With r2SCAN meta-GGA, we obtain for monoclinic Ca₂Ru₃O₈ [C2/m, monoclinic] a volume per atom of 13 Å³ per atom. With r²SCAN+rVV10, we obtain for orthorhombic Ag₂SiTe₃ [Imm2, orthorhombic] a volume per atom of 30 Å³ per atom.